Calculated properties

a-Al2O3 with a surface OH coverage of 7.2 per nm², reaction Mo(MeCp)(CO)2(NO) → Mo(MeCp)(CO)(NO)* + CO (Mo(MeCp)(CO)2(NO) = dicarbonyl(methylcyclopentadienyl)(nitrosyl)molybdenum) at a full inhibitor layer of bis(dimethylamino)dimethylsilane (bound by SiMe2(NMe2)2 + H* → SiC4H12N* + C2H7N; 1.8 per nm²), less one molecule per cell,, 1.11 nm² cell
functional: optB88-vdW//r²SCAN+rVV10
remark: not checked against measurements; an unconfirmed saddle; one patch of a glass that a learned potential made; the slab has a lower form
transition-state energy (relative to the separated reactants): 0.10 eV
activation barrier (from the adsorbed state): 1.31 eV
shift of the transition-state energy by the inhibitor (inhibited less uninhibited surface, each at its best site): 0.06 eV

bare Ru(0001) surface, reaction Ru(chd)(CO)3 → C9H7O3Ru* + H* (by C-H scission; Ru(chd)(CO)3 = tricarbonyl(1,3-cyclohexadiene)ruthenium) at a full inhibitor layer of (dimethylamino)trimethylsilane (bound by SiMe3(NMe2) → SiC5H14N* + ½ H2; 1.9 per nm²), 1.57 nm² cell
functional: rev-vdW-DF2//r²SCAN+rVV10
remark: not checked against measurements; the inhibitors move aside, over an unknown barrier; the top may be a constrained point on the way into the layer
transition-state energy (relative to the separated reactants): 0.80 eV
shift of the transition-state energy by the inhibitor (inhibited less uninhibited surface, each at its best site): 3.20 eV

a-HfO2 with a surface OH coverage of 6.7 per nm², reaction Hf(NEtMe)4 → HfC12H32N4(H)* (in which the surface's O-H bond parts, with what it took from the surface in brackets; Hf(NEtMe)4 = tetrakis(ethylmethylamido)hafnium) at a full inhibitor layer of acetylacetone (enol) (bound by Hacac + OH* → C5H7O2* + H2O; 3.3 per nm²), 1.19 nm² cell
functional: HSE06-D3(BJ)//r²SCAN+rVV10
remark: not checked against measurements; one patch of a glass that a learned potential made
transition-state energy (relative to the separated reactants): 0.72 eV
shift of the transition-state energy by the inhibitor (inhibited less uninhibited surface, each at its best site): 2.48 eV

amorphous Si3N4 with 4.3 NH2 and 4.3 NH per nm², reaction [C7H5O2]* + HfCl4 → Cl* + [C7H5O2]HfCl3 at a full inhibitor layer of benzoic acid (bound by PhCOOH + NH2* → C7H5O2* + NH3; 4.3 per nm²), 1.16 nm² cell
functional: optB88-vdW//r²SCAN+rVV10
remark: not checked against measurements; a higher saddle may lie on the way; its edge-sharing tetrahedra may be unusually reactive; one patch of a glass that a learned potential made; the slab has a lower form
transition-state energy (relative to the separated reactants): 2.42 eV
activation barrier (from the adsorbed state): 2.96 eV

amorphous SiO2 with 4.1 OH per nm², reaction [C2F3O2]* + MoO2Cl2 → Cl* + [C2F3O2]MoO2Cl at a full inhibitor layer of CF3COOH (bound by CF3COOH + OH* → C2O2F3* + H2O; 3.4 per nm²), 1.45 nm² cell
functional: HSE06-D3(BJ)//r²SCAN+rVV10
remark: not checked against measurements; one patch of a glass that a learned potential made; the slab has a lower form
transition-state energy (relative to the separated reactants): 1.43 eV
activation barrier (from the adsorbed state): 1.85 eV
reaction energy (from the separated reactants to the adsorbed products): -0.04 eV
reaction energy (from the separated reactants to the separated products): 0.57 eV

bare Cu(111) surface, reaction Hf(NMe2)4 → C8H23HfN4* + H* (by C-H scission; Hf(NMe2)4 = tetrakis(dimethylamido)hafnium) at a full inhibitor layer of (dimethylamino)dimethyl(octyl)silane (bound by SiMe2(nOct)(NMe2) → SiC12H28N* + ½ H2; 1.3 per nm²), less one molecule per cell,, 1.48 nm² cell
functional: optB88-vdW//r²SCAN+rVV10
remark: not checked against measurements
transition-state energy (relative to the separated reactants): -0.79 eV
activation barrier (from the adsorbed state): 0.83 eV
reaction energy (from the separated reactants to the adsorbed products): -0.85 eV

pristine TiN(100), reaction HfCl4 → HfCl3* + Cl* at a full inhibitor layer of ethanol (bound by EtOH → C2H5O* + ½ H2; 6.7 per nm²), 1.78 nm² cell
functional: r²SCAN+rVV10
remark: not checked against measurements; from a constrained structure, not a true saddle; the top may be a constrained point on the way into the layer
transition-state energy (relative to the separated reactants): 0.54 eV
shift of the transition-state energy by the inhibitor (inhibited less uninhibited surface, each at its best site): 2.59 eV

bare W(110), reaction [C4H10O3P]* + MoOCl4 → Cl* + [C4H10O3P]MoOCl3* at a full inhibitor layer of butylphosphonic acid (bound by BuPO3H2 → PC4H10O3* + ½ H2; 5.4 per nm²), less one molecule per cell,, 1.48 nm² cell
functional: r²SCAN+rVV10
remark: not checked against measurements; from a constrained structure, not a true saddle; the reference layer relaxed to a lower form
transition-state energy (relative to the separated reactants): -1.72 eV